Computed values

[r2SCAN+rVV10] Cs5Cd3Tl10 in Amm2, orthorhombic: volume = 37.3 A^3/atom
[DFT (r2SCAN)] CaWMoO7 in P1, triclinic: net spin moment = 0.00 μ_B/atom
[r2SCANh] Sr2LuTaO6 in Fm-3m, cubic: formation enthalpy = -3.44 eV atom⁻¹
[DFT (r2SCAN)] BaTlPb2 in P4/mmm: mass density = 9.42 g/cc, decomposition energy ΔE_d (compound minus competing phases) = 73 meV per atom, E_coh = 2.85 eV atom⁻¹, density of states at the Fermi energy = 0.63 per eV per atom
[hybrid DFT (HSE06)] Ca3MgSn2 in I-42d, tetragonal: theoretical E_g (direct) = 1.10 eV
[r2SCAN+U] CsFeO2 in Pca21, orthorhombic: formation enthalpy = -1.78 eV atom⁻¹
[DFT (r2SCAN)] Ra3Bi4O12 in Im-3m: net spin moment = 0.00 μ_B/atom
[DFT (r2SCAN)] RbSrCl3 in P4/mmm, tetragonal: high-frequency dielectric constant ε_∞ (r2SCAN) = 2.55
[DFT (r2SCAN)] NaCrF3 in Cc: formation enthalpy = -2.80 eV atom⁻¹
[r2SCAN+U] KCr(C2O4)2·2H2O in C2/m, monoclinic: theoretical energy gap = 3.59 eV
[DFT (r2SCAN)] TiMoGa in P63/mmc, hexagonal, non-spin-polarized: formation enthalpy = -0.39 eV atom⁻¹
[DFT (PBE)] cesium sulfate in P-3m1, trigonal: formation enthalpy = -1.84 eV atom⁻¹ [measured: Cs2SO4 (orthorhombic H1_6, Pnma): formation enthalpy = -1419 kJ/mol, or -2.101 eV/atom (298 K)]
[DFT (PBE)] Lu2ScO4Br in Cmcm, orthorhombic: net spin moment = 0.00 μ_B/atom
[r2SCAN+rVV10] KZnSb2 in P4/nmm, tetragonal: net spin moment = 0.00 μ_B/atom
[DFT (r2SCAN)] V2Os3Si in P-3m1, trigonal: formation enthalpy = -0.39 eV atom⁻¹
[hybrid DFT (HSE06)] Li5ON in R3m: theoretical energy gap = 3.78 eV